DFT results

| Compound | Symmetry | Case | Theory | Remark | Result |
|---|---|---|---|---|---|
| NH3-aided attack of water that breaks the Ge–Ge bond of the Ge cluster model Ge(GeH3)3-GeH3 in the aqueous phase | - | 3 further explicit waters, etchant at 1 mol/L, direct path with no adduct | ωB97M-V/SMD//B3LYP-D4 | this method missed its lab check; the change with temperature is unreliable; ωB97M-V's barriers for Ge and SiGe are far above those from measured etch rates | activation free energy at 80 °C (largest rise from the reactants or any earlier minimum) 163.3 kJ mol⁻¹; common logarithm of the transition-state theory (TST) rate per bond per second in 1 molar etchant at 80 °C -11.3 |
| uncovered (111) face of iridium | - | C atom (in C5H5Mg; bonded to H, 2 C and Mg; one of 5 alike) of reacted MgCp2 (split into C5H5Mg (on Ir) and C5H5 (on Ir)), coverage 0.98 per nm² | PBEsol ΔSCF on r2SCAN+rVV10 geometries | not checked against measurements; other products may be lower; a charge-transfer final state, so the main line may lie higher | core-level C 1s binding-energy shift (relative to C bonded to H, 2 C and Mg in gaseous MgCp2, after adding the adsorbate-free surface's work function) -0.32 eV |
| intermediate of the gas-phase ligand exchange NbH3Cp2 + AlH3 → NbH4Cp + AlH2Cp | - | singlet, with both the old and the new bonds | ωB97X-D3(BJ) | - | r_Al–C (bond formed during the reaction) 2.25 Å; Mayer bond index of the Al-C bond that the reaction creates 1.76 |
| zinc-blende ZnS | - | sulfur divacancy (V_{S}–V_{S}), charge 0 | DFT (r2SCAN) | such values missed their lab check, which had only other elements | initial-state chemical shift of the zinc 2p binding energy for one atom 0.9 Å from the centre of the defect, referenced to the perfect lattice 0.43 eV; initial-state chemical shift of the sulfur 2p binding energy for one atom 2.6 Å from the centre of the defect, referenced to the perfect lattice 0.00 eV; initial-state chemical shift of the sulfur 2p binding energy for one atom 2.7 Å from the centre of the defect, referenced to the perfect lattice -0.06 eV; initial-state chemical shift of the zinc 2p binding energy for one atom 2.9 Å from the centre of the defect, referenced to the perfect lattice 0.24 eV; initial-state EB(defective) − EB(pristine) for Zn 2p, averaged over 2 atoms 3.2 Å from the defect center 0.14 eV; initial-state chemical shift of the zinc 2p binding energy for one atom 3.4 Å from the centre of the defect, referenced to the perfect lattice 0.36 eV |
| 4H-SiC | P63mc | Ge on Si's site next to interstitial H, on the quasi-cubic site of Si, net spin 0 μB at charge +1 and 1 μB at charge 0, in a metastable form at charge +1 | HISS + one-dimensional multiphonon theory with HSE06 coupling | one charge is never the lowest (negative U); one vibration describes it poorly; from an extrapolated curve; other routes probably dominate; such values missed their lab check badly, and real capture can be far faster | electron trapping cross-section at 300 K, direct multiphonon mechanism, trap charge +1 before capture 3.1e-16 cm² |
| titanium monosilicide | Pnma | vacancy-assisted bismuth migration, on Si's site, paired with a vacancy of Si, axes b < c < a | PBEsol on r2SCAN geometries | not checked against measurements; an upper bound; activation energies built on it missed their lab check | migration barrier Em (∥ [010]) 3.82 eV; Em (3D), upper bound 4.43 eV; highest saddle-point energy for solute jumps, relative to the most stable solute–vacancy pair 0.33 eV |
| monoclinic zirconium dioxide | - | gold-on-zirconium substitution (Au_{Zr}), charge +2, spin 1/2, about C1 symmetry, nucleus: O with 1 Au at 2.04 Å and 3 Zr at 2.19 to 2.42 Å, 2.71 Å from the atom with the most spin | hybrid DFT (HSE06) | - | p contribution to the site's PAW-sphere spin magnetisation 0.022 electrons |
| the gas-phase protolysis SiHF(CH3)2 + HF → SiHF2CH3 + CH4 | - | - | ωB97M-V//ωB97X-D3(BJ) | this method missed its lab check on activation energies | ΔH‡ (298 K, singlet path, vs. separated reactants) 118.4 kJ mol⁻¹ |
| non-crystalline In–Ga–Zn oxide with [In]:[Ga]:[Zn] = 2:1:3 | - | H atom (neighbours Zn at 1.66 Å (which has 2 O), In at 1.79 Å (5 O); nearest O at 2.62 and 2.64 Å) at an O vacancy with one H 3.0 Å away (charge 0; as H on metal; the missing O was bonded to 2 In and 2 Zn; the metals nearest to the vacant site are In at 1.8 Å, Zn at 2.1 Å, Zn at 2.1 Å, Zn at 2.5 Å and Zn at 3.4 Å) | HSE06 on r2SCAN geometries | not checked against measurements; a learned potential made the glass; the structure isn't a minimum in HSE06; this form is never the stable one in HSE06 | isotropic hyperfine coupling a_iso(¹H) 17.5 MHz; smallest-magnitude principal value of the ¹H hyperfine tensor 15.8 MHz; second-strongest principal hyperfine coupling to the hydrogen-1 nucleus 16.2 MHz; ¹H A-tensor principal value (largest by absolute value) 20.6 MHz |
| reaction [Cu(H2O)6]²⁺ + C4H5NO4²⁻ ⇌ [Cu(C4H5NO4)(H2O)2] + 4 H2O in aqueous solution | - | ligand, in any protonation state: L-aspartate | ωB97M-V/C-PCM//B3LYP-D4 with no outer waters | the same calculation in ωB97M-V/SMD missed its lab check | log10 of the stability constant at 25 °C 28.7 |
| non-crystalline In–Ga–Zn oxide with [In]:[Ga]:[Zn] = 4:1:1 | - | In atom (with a share of the trapped electrons; neighbours O at 2.10, 2.14 and 2.41 Å; nearest metal Zn at 2.80 Å; 1.52 Å from the defect) at an O vacancy (charge 0; the missing O was bonded to 3 In and 2 Zn; nearest metals In at 1.5 Å, In at 2.3 Å, In at 2.4 Å, Zn at 2.4 Å and Zn at 2.5 Å) | HSE06 on r2SCAN geometries | such values missed their lab check, which had only other elements; a learned potential made the glass | ¹¹⁵In quadrupole coupling C_Q (eQV_zz/h) 437 MHz; quadrupolar asymmetry 0.53 |
| amorphous In-Zn oxide (In:Zn = 1:3) | - | O atom (bonded to 1 In and 3 Zn at 1.98 to 2.20 Å) (the lower in coupling of 2 such), defect-free, quenched sample 7 | LAK on r2SCAN geometries | such values missed their lab check; a learned potential made the glass | nuclear quadrupole coupling constant C_Q of ¹⁷O -1.61 MHz |
| CdMg3Te4 | P-43m | interstitial titanium (Ti_{i}), an ordered alloy | r2SCAN+rVV10 with HSE06 band edges | a lower state may be missing; a further charge may be stable | lowest charge state that is stable 0.00 e |
| amorphous Ga-Zn oxide (Ga:Zn = 1:1) | - | Ga atom (bonded to 4 O; 3.80 Å from the defect) at an O vacancy holding two H (charge 0; as two H on metals; the missing O was bonded to 2 Ga and 1 Zn; nearest metals Ga at 1.8 Å, Ga at 1.9 Å, Zn at 2.4 Å, Zn at 2.6 Å and Ga at 3.4 Å) | LAK on r2SCAN geometries | such values missed their lab check; a learned potential made the glass; includes a lasting rearrangement of the glass; the sign means little, as η is near 1 | quadrupole interaction constant C_Q of the ⁷¹Ga nucleus -9.7 MHz |
| TiSi2 | Cmcm | Mg migration by the vacancy mechanism, on Si's site, paired with a vacancy of Si, axes a < c < b, rich limits set by the pure elements or spontaneous vacancies, ignoring other compounds | PBEsol on r2SCAN geometries | the same calculation in r2SCAN missed its lab check; diffusion in real samples may be far faster | Q with thermal equilibrium vacancies (Ti-rich limit) 0.71 eV; Q with thermal equilibrium vacancies (Si-rich limit) 1.72 eV |
| diffusion of the interstitial F along the coincidence interface of Al3Sc(111) with O-terminated α-quartz SiO2(0001) | - | matched at 3:4 surface cells, rotated by 30°, SiO2 strained by 1.7% and 1.7% | RPBE | the same calculation in r2SCAN missed its lab check; an idealized interface; a lower structure may exist | ΔEm ([10-1]) 1.96 eV; ΔEm ([-12-1]) 1.96 eV; lowest-direction migration energy relative to bulk 1.47 eV; migration barrier in the easiest direction minus the bulk's, plus the segregation energy -1.84 eV |
| elementary step Si3H8* → SiH3SiH2* + SiH3* on CoSi(100) (Co/Si termination) precovered with 4.3 PF3 per nm² | - | 1.17 nm² cell | r2SCAN+rVV10//rev-vdW-DF2 | not checked against measurements; the slab's lower magnetic state isn't used | ΔEr (each adsorbed species calculated separately) -1.00 eV |
| amorphous In-Ga-O with In:Ga = 1:2 | - | Ga atom (with a share of the trapped electrons; neighbours O at 1.87, 1.92 and 1.95 Å; nearest metal Ga at 2.49 Å; 3.81 Å from the defect) at interstitial H (charge -1; as a hydroxyl; nearest metals Ga at 2.4 Å, In at 2.6 Å, Ga at 2.7 Å, Ga at 2.8 Å and Ga at 3.1 Å) | DFT (r2SCAN) | not checked against measurements; a learned potential made the glass; metals trap two of the electrons, and in HSE06 such forms are almost never as stable as charge +1; includes a lasting rearrangement of the glass; without the cell's charged background, about 0.2 eV higher per unit of positive charge; with the core hole its sign may differ | ΔEB(Ga 1s, initial state) with respect to the pristine-film Ga average -0.01 eV; Ga 1s BE shift (initial state only, same atom, defective minus pristine) -0.20 eV |
| elementary step SiH3CH3* → CH3* + SiH3* over the Si termination of TaSi2(10-12) in the presence of preadsorbed iodine (6.5 atoms/nm²) | - | 1.53 nm² cell | harmonic transition-state theory on optB88-vdW//rev-vdW-DF2 | the same calculation in rev-vdW-DF2 missed its lab check on clean surfaces' barriers; the surface itself rearranges; an adsorbed state may be short-lived; the barrier may be far too high, as the path may not begin at the reactant's lowest pose; the search may have missed a lower arrangement of the layer; only an estimate, as no saddle converged | log10 of the forward rate constant in s⁻¹ at 200 °C -13.6; log10 of the forward rate constant in s⁻¹ at 300 °C -9.6; log10 of the forward rate constant in s⁻¹ at 400 °C -6.8 |
| Si0.5Ge0.5(100)-(2×1), with one F on each dimer atom | - | etch step (*GeF)(*Si)2SiF + F2(g) → (*Si)2SiF2 + *GeF2 (F2 breaking the Si-Ge dimer bond), at the Si that starts bonded to F at 1.59, Si at 2.35, Si at 2.35 and Ge at 2.47 Å, whose 2.47 Å bond breaks, 1.22 nm² cell | HSE06-D3(BJ)//r2SCAN+rVV10 | its k-points omit Γ, so the gap may be too wide; one random arrangement of the alloy | calculated gap between the highest occupied and lowest unoccupied levels of the thin slab before reaction, including surface states 1.82 eV; E_HOMO − E_vac of the slab before reaction -7.38 eV; E_LUMO − E_vac of the slab before reaction -5.56 eV; calculated thin-slab E_gap incl. surface states after reaction and desorption of any volatile product 1.91 eV; vacuum-aligned highest occupied level of the product slab, free of gaseous products -7.38 eV; lowest unoccupied energy level of the slab relative to vacuum after the reaction step and removal of any gaseous product -5.48 eV |
| AlGaSb2 | P-4m2 | palladium-on-aluminum substitution (Pd_{Al}), an ordered alloy, with the pure elements as reservoirs | hybrid DFT (HSE06) | a hybrid suits this metal reservoir poorly; not checked against measurements | defect formation energy E^f for a mid-gap Fermi level 1.32 eV; most stable charge state with the Fermi level at midgap -1 e; E_form at the VBM (q = 0) 1.37 eV; E_form at the VBM (q = -1) 1.87 eV; E_form at the VBM (q = -2) 2.70 eV |
| amorphous CaMgSi2O6 network | - | reaction Si-O + NH3 → Si-NH2 + H-O of one molecule with one Si-O bond, at one 1.65 Å bond picked for a low product, with the attacked Si bonded to 4 O, and the leaving O to 1 Si and 2 Mg at angles of 113° and 125° to the bond | PBE0-D3(BJ) on r2SCAN+rVV10 geometries | the same calculation in r2SCAN+rVV10 missed its lab check on reaction energies; a learned potential made the glass; other bonds change too; the search is unsure in glasses with a metal | reaction energy ΔE referenced to the isolated molecule and the bare glass, negative if favorable -0.15 eV |
| HZO | Pc | defect pair of a strontium-on-hafnium substitution and a carbon-on-oxygen substitution (Sr_{Hf}–C_{O}), polar orthorhombic phase, Hf and Zr in alternate (001) planes, charge -2, on the O site with 2 Hf at 2.12 to 2.24 Å and 2 Zr at 2.15 to 2.26 Å | DFT (r2SCAN) | - | average Bader charge of 2 O atoms 2.4 Å from the defect center -1.33 e; atoms-in-molecules (AIM) charge of one hafnium atom 2.6 Å from the defect's center 2.48 e; atoms-in-molecules (AIM) charge of one zirconium atom 2.6 Å from the defect's center 2.47 e; atoms-in-molecules (AIM) charge of one oxygen atom 2.7 Å from the defect's center -1.30 e; Bader charge of one O atom 2.8 Å from the defect center (lower value of the 2 types at that distance) -1.35 e; Bader charge on a single O atom at 2.8 Å from the defect centre, the higher of 2 distinct values there -1.21 e |
| non-crystalline In–Ga–Zn oxide with [In]:[Ga]:[Zn] = 3:2:1 | - | Ga atom (bonded to 5 O at 1.83 to 2.08 Å), defect-free, quenched sample 5 | LAK on r2SCAN geometries | such values missed their lab check; a learned potential made the glass | quadrupole interaction constant C_Q of the ⁷¹Ga nucleus -28.8 MHz |